{"formula": "polar orthorhombic (space group No. 29) Hf0.5Zr0.5O2 co-substituted with La (3.12% of cation sites) and Y (3.12% of cation sites) plus compensating O-site vacancies (1.56% of O sites)", "case": "stress-free, Hf15Zr15LaYO63 SQS supercell, one configuration", "xc": "GGA-PBEsol", "remark": "not checked against measurements", "tr(ε∞)/3": 5.28}
{"formula": "monoclinic (P21/c) ZrO2 with Ge on 12.5% of the cation sites, with the dopants clustered on neighbouring sites", "case": "stress-free, Zr28Ge4O64 cell", "xc": "HSE06 hybrid DFT", "remark": "not checked against measurements", "tr(ε∞)/3": 4.48}
{"formula": "polar orthorhombic (Pca21) ZrO2 with N on 3.12% of the anion sites and H on 3.12% of the anion sites", "case": "supercell of Zr32O60N2H2, σij = 0 for all components", "xc": "r2SCAN meta-GGA", "remark": "not checked against measurements", "tr(ε∞)/3": 5.17}
{"formula": "Ca-doped polar orthorhombic HfO2 (Pca2₁) with Ca on 9.38% of cation sites and charge-compensating vacancies on 4.69% of O sites", "case": "stress-free, Hf29Ca3O61 SQS supercell, one configuration", "xc": "HSE06 hybrid DFT", "remark": "not checked against measurements; the polar phase is strongly distorted; a more distorted form of the stress-free polar phase is lower", "tr(ε∞)/3": 4.24}